Simulation summary

| crystal | system | method | remark | ΔE$_{seg}$ referenced to the centre of the slab (negative favours segregation) [eV per N] |
|---|---|---|---|---|
| free-standing Hf$_{0.5}$Zr$_{0.5}$O$_2$ slab (parent phase: tetragonal P42/nmc, orientation: (101), cation layers: 6) | indexed on a 3.6 × 3.6 × 5.2 Å cell, Hf and Zr in alternate planes, with 2 H2O taken up on each face, doped with 2 N for O and 1 O vacancy per 45 Å² cell, dopants in the second cation layer at the face with the higher vacuum level before doping | one-shot HSE06 on r2SCAN+rVV10 orbitals and geometries | the same calculation in r2SCAN+rVV10 missed its lab check; includes a lasting rearrangement of the host | -0.056 |